First-principles data

InAs0.6875P0.3125/InAs0.3125P0.6875 on InAs0.6875P0.3125(110); HSE06 + spin-orbit coupling; conduction band step from InAs0.6875P0.3125 to InAs0.3125P0.6875: 0.107 eV; valence band step from InAs0.3125P0.6875 to InAs0.6875P0.3125: 0.126 eV; calculated bandgap of InAs0.6875P0.3125: 0.606 eV; calculated bandgap of InAs0.3125P0.6875: 0.839 eV
Cd0.625Zn0.375S/Ge0.9375Si0.0625 on a (110) Ge substrate; HSE06 + spin-orbit coupling (remark: this method failed a lab check: barrier for electrons); conduction band step from Cd0.625Zn0.375S to Ge0.9375Si0.0625: 0.254 eV
In0.1875Al0.5Ga0.3125N/GaN on a (0001) GaN substrate; HSE06 + spin-orbit coupling; conduction band step from In0.1875Al0.5Ga0.3125N to GaN: -0.015 eV; calculated bandgap of In0.1875Al0.5Ga0.3125N: 3.369 eV; calculated bandgap of GaN: 3.223 eV
In0.625Ga0.375P0.4375Sb0.5625/In0.6875Al0.3125P0.1875Sb0.8125 on a (001) Al0.75Ga0.25Sb substrate; HSE06 + spin-orbit coupling; conduction band step from In0.625Ga0.375P0.4375Sb0.5625 to In0.6875Al0.3125P0.1875Sb0.8125: 0.392 eV; valence band step from In0.6875Al0.3125P0.1875Sb0.8125 to In0.625Ga0.375P0.4375Sb0.5625: -0.132 eV; calculated bandgap of In0.625Ga0.375P0.4375Sb0.5625: 0.437 eV; calculated bandgap of In0.6875Al0.3125P0.1875Sb0.8125: 0.698 eV
β-Ga0.75Al1.25O3/β-AlGaO3 on a (−201) β-Ga0.75Al1.25O3 substrate; a dielectric-dependent hybrid + spin-orbit coupling; conduction band step from β-Ga0.75Al1.25O3 to β-AlGaO3: -0.219 eV; calculated bandgap of β-Ga0.75Al1.25O3: 6.704 eV; calculated bandgap of β-AlGaO3: 6.386 eV
In0.8125Ga0.1875As0.6875P0.3125/In0.875Ga0.125As0.4375P0.5625 on a (001) InP substrate; HSE06 + spin-orbit coupling; conduction band step from In0.8125Ga0.1875As0.6875P0.3125 to In0.875Ga0.125As0.4375P0.5625: 0.079 eV; valence band step from In0.875Ga0.125As0.4375P0.5625 to In0.8125Ga0.1875As0.6875P0.3125: 0.131 eV; calculated bandgap of In0.8125Ga0.1875As0.6875P0.3125: 0.728 eV; calculated bandgap of In0.875Ga0.125As0.4375P0.5625: 0.939 eV
Al0.8125Ga0.1875As0.75Sb0.25/Ga0.5In0.5As on a (110) InP substrate; HSE06 + spin-orbit coupling; conduction band step from Al0.8125Ga0.1875As0.75Sb0.25 to Ga0.5In0.5As: -0.873 eV; valence band step from Ga0.5In0.5As to Al0.8125Ga0.1875As0.75Sb0.25: -0.076 eV; calculated bandgap of Al0.8125Ga0.1875As0.75Sb0.25: 1.592 eV; calculated bandgap of Ga0.5In0.5As: 0.644 eV
Al0.25In0.75As/In0.4375Al0.5625As0.375Sb0.625 on a (001) GaSb substrate; HSE06 + spin-orbit coupling; conduction band step from Al0.25In0.75As to In0.4375Al0.5625As0.375Sb0.625: 0.739 eV; valence band step from In0.4375Al0.5625As0.375Sb0.625 to Al0.25In0.75As: -0.279 eV; calculated bandgap of Al0.25In0.75As: 0.631 eV; calculated bandgap of In0.4375Al0.5625As0.375Sb0.625: 1.091 eV